Compound  Symmetry  System  Method  WF [eV]
MnCoPd2  Pmmm  (110) surface, 4.4 Å film  r2SCAN  4.73
CoCuAl2(1 0 0) surface  Pmn21, No. 31  4.1 Å slab  PBE  4.57